Simulation summary

- rubidium silver lanthanum chloride (Rb2AgLaCl6) in Fm-3m, -1.5% biaxial strain in the (110) plane: DFT-PBEsol volume 30.9 Å³/atom
- Al3Ga3S6TeSe2 in Cm, +1% biaxial strain in the (001) plane: PET-OMAD-S (machine-learned potential) volume 23.2 Å³/atom
- Pd-Cu-Sn compound Pd2CuSn4 in R-3m: WC volume 20.9 Å³/atom
- Pd2AsTe in P-6m2: DFT (r2SCAN) volume 19.7 Å³/atom
- In6N5As in P31m: GFN1-xTB (tight binding) volume 18.4 Å³/atom
- CFN in I4mm: r²SCAN+D3(BJ) (remark: doubtful: two programs disagree under rVV10) volume 15.9 Å³/atom
- RuCo2NiIrAl5 in Amm2: r²SCAN+rVV10 volume 12.2 Å³/atom
- zinc rhodium silicide (ZnRhSi2) in Pmmn: HSEsol volume 14.2 Å³/atom
- Pd5Cu2Sb in I4/mmm: DFT (r2SCAN) volume 14.7 Å³/atom
- ZnTaNi2 in P4/mmm: mBEEF volume 12.6 Å³/atom
- tantalum platinum telluride (TaPtTe4) in P2/m: rev-vdW-DF2 volume 27.2 Å³/atom
- TiTa2MoO6 in R3: DFT-PBEsol volume 11.0 Å³/atom
- scandium iodide (ScI3) in P63/m, started as P63/m: r²SCAN+D3(BJ) volume 41.8 Å³/atom
- ordered Zr0.5Ti0.5N in C2/m: DFT (r2SCAN) volume 10.9 Å³/atom
- Mg-Pd-Al-Ga compound Mg6Pd2AlGa in Pmm2: hybrid DFT (HSE06) volume 19.2 Å³/atom
- Nb-W compound NbW in Amm2: DFT (r2SCAN) volume 16.8 Å³/atom